According to transition-state theory on optB88-vdW//r2SCAN+rVV10, tetrakis(dimethylamido)hafnium adsorbed on a full inhibitor layer of butanethiol (bound by BuSH → C4H9S* + ½ H2; 5.9 per nm²) on bare Cu(100) (1.01 nm² cell, gas at 10 Pa) (remark: not checked against measurements; with estimated vibrations) has a log10 of the equilibrium site occupancy (fraction of sites) by the intact molecule at 250 °C, neglecting reactions of -7.1. According to HSE06-D3(BJ)//r2SCAN+rVV10, the reaction O-[C3H9Si]* + HfCp(OMe)3 → O-Hf(C5H5)(OMe)2* + [C3H9Si]OMe (HfCp(OMe)3 = (cyclopentadienyl)trimethoxohafnium) at a full inhibitor layer of (dimethylamino)trimethylsilane (bound by SiMe3(NMe2) + H* → SiC3H9* + C2H7N; 2.5 per nm²) on amorphous HfO2 with 6.7 OH per nm² (1.19 nm² cell) (remark: not checked against measurements; from a constrained structure, not a true saddle; one patch of a glass that a learned potential made) has a transition-state energy relative to the separated reactants of 0.40 eV and a reaction barrier from the adsorbed state of 1.39 eV. At the transition-state theory on r2SCAN+rVV10 level, the reaction [C4H9S]* + Hf(NMe2)4 → NMe2* + [C4H9S]Hf(NMe2)3 (Hf(NMe2)4 = tetrakis(dimethylamido)hafnium) at a full inhibitor layer of butanethiol (bound by BuSH → C4H9S* + ½ H2; 6.1 per nm²) on bare W(110) (1.48 nm² cell, gas at 10 Pa) (remark: not checked against measurements; an inhibitor lifts off the surface, over an unknown barrier; from a constrained structure, not a true saddle; the final products' energy is unknown; with estimated vibrations) shows a log10 of the net rate per site in s⁻¹ at 150 °C, for this reaction in the absence of competing ones of -99.9, a log10 of the net rate per site in s⁻¹ at 250 °C, for this reaction in the absence of competing ones of -82.1 and a log10 of the net rate per site in s⁻¹ at 350 °C, for this reaction in the absence of competing ones of -70.0. At the transition-state theory on r2SCAN+rVV10 level, tetrakis(dimethylamido)hafnium adsorbed on a full inhibitor layer of (dimethylamino)trimethylsilane (bound by SiMe3(NMe2) → SiC5H14N* + ½ H2; 2.2 per nm²), less one molecule per cell, on bare Ru(10-10) (0.92 nm² cell, gas at 10 Pa) (remark: not checked against measurements; crowded by its periodic images; its electronic state is in doubt; r2SCAN+rVV10's magnetism here may be an artefact; with estimated vibrations) shows a log10 of the equilibrium site occupancy (fraction of sites) by the intact molecule at 250 °C, neglecting reactions of -3.1. According to transition-state theory on optB88-vdW//r2SCAN+rVV10, bis(acetylacetonato)dicarbonylruthenium adsorbed on a full inhibitor layer of butanethiol (bound by BuSH → C4H9S* + ½ H2; 5.6 per nm²) on bare TiN(100) (1.78 nm² cell) (remark: not checked against measurements; the reference layer relaxed to a lower form; with estimated vibrations) has a log10(k_des/s⁻¹) for molecular desorption at 150 °C of 12.3. According to r2SCAN+rVV10, tricarbonyl(trimethylenemethane)ruthenium adsorbed on a full inhibitor layer of (dimethylamino)trimethylsilane (bound by SiMe3(NMe2) + H* → SiC3H9* + C2H7N; 3.4 per nm²), less one molecule per cell, on OH- and H-passivated Si(100)-(2×1) with one of each on every dimer and the OH groups lined up on a single side of the row (1.18 nm² cell) has a minimum H(molecule)–O(surface) distance of 2.41 Å and a height of the precursor's Ru relative to the undisturbed layer's topmost non-H atom of 1.2 Å. According to optB88-vdW//r2SCAN+rVV10, H2O adsorbed on a full inhibitor layer of trimethoxy(propyl)silane (bound by Si(nPr)(OMe)3 + H* → SiC5H13O2* + CH4O; 2.0 per nm²) on amorphous WO3 with 4.1 OH per nm² (a model of tungsten's native oxide) (1.46 nm² cell) (remark: r2SCAN+rVV10 missed its lab check on layers' densities and losses; one patch of a glass that a learned potential made) has a molecular adsorption energy, E(surface + molecule) − E(surface) − E(molecule) of -0.35 eV. At the transition-state theory on r2SCAN+rVV10 level, the reaction F* + HfCl4 → Cl* + HfFCl3 on amorphous Al₂O₃ surface with 7.2 F atoms per nm² (1.11 nm² cell, gas at 10 Pa) (remark: this method missed its lab check on sticking probabilities; a higher saddle may lie on the way; a lower path may exist; includes a rearrangement of the surface; one patch of a glass that a learned potential made; other bonds change too; the saddle may be that of another motion; the slab has a lower form) shows a log10 of the pre-exponential factor for the reaction from the adsorbed state in s⁻¹ at 250 °C of 13.4, a log k (base 10, k in s⁻¹) for the surface reaction from the adsorbed state at 250 °C of 5.2 and a log₁₀ of the forward reaction rate per surface site (s⁻¹) at 250 °C, back reaction ignored of 4.1. At the transition-state theory on rev-vdW-DF2//r2SCAN+rVV10 level, the reaction Ru(acac)2(CO)2 → C12H13O6Ru* + H* (by C-H scission; Ru(acac)2(CO)2 = bis(acetylacetonato)dicarbonylruthenium) on Mo(110) (clean surface) (1.54 nm² cell, gas at 10 Pa) (remark: this method missed its lab check on sticking probabilities; a lower path may exist; the adsorbed molecule has a nearly broken bond; with estimated vibrations) shows a log10 of the net rate per site in s⁻¹ at 150 °C, for this reaction in the absence of competing ones of 4.1, a log10 of the net rate per site in s⁻¹ at 250 °C, for this reaction in the absence of competing ones of 4.1, a log10 of the net rate per site in s⁻¹ at 350 °C, for this reaction in the absence of competing ones of 4.0 and a log10 of the net rate per site in s⁻¹ at 450 °C, for this reaction in the absence of competing ones of 4.0. According to r2SCAN+rVV10, tricarbonyl(trimethylenemethane)ruthenium adsorbed on a full inhibitor layer of (dimethylamino)trimethylsilane (bound by SiMe3(NMe2) → SiC3H9* + C2H6N*; 0.7 per nm²) on dehydrated surface of amorphous SiO₂ bearing strained, exposed Si centers and 1.4 free OH groups per square nanometer (1.45 nm² cell) (remark: one patch of a glass that a learned potential made; the slab has a lower form) has a minimum H(molecule)–Si(surface) distance of 2.91 Å, a height of the precursor's Ru relative to the undisturbed layer's topmost non-H atom of -1.0 Å and a Bader charge of the adsorbate of -0.01 e. At the transition-state theory on rev-vdW-DF2//r2SCAN+rVV10 level, the reaction O-H* + Mo(NMe2)4 → O-Mo(NMe2)3* + HNMe2 (Mo(NMe2)4 = tetrakis(dimethylamido)molybdenum) on disordered RuO2 layer on Ru(0001), with 3.8 OH per nm² (a model of ruthenium's native oxide) (1.57 nm² cell, gas at 10 Pa) (remark: this method missed its lab check on sticking probabilities; a lower path may exist; its electronic state is in doubt; one patch of a glass that a learned potential made) shows a log10 of the back-reaction rate constant in s⁻¹ at 250 °C of 10.8 and a log10 of the reaction probability per surface collision at 250 °C of 0.0. According to optB88-vdW//r2SCAN+rVV10, the reaction Ru(C6H6)(chd·H)* + H2 → RuH(C6H6)(chd·H)* + H* (with that H on an atom that held the fragment) on amorphous TiO₂ (4.1 OH per nm²) after chemisorption of Ru(C₆H₆)(chd) as O-Ru(C₆H₆)(chd·H)* at O-H* sites, with no ligand released (1.46 nm² cell) (remark: not checked against measurements; a lower path may exist; one patch of a glass that a learned potential made) has a reaction barrier from the adsorbed state of 1.19 eV and a transition-state energy relative to the separated reactants of 1.06 eV.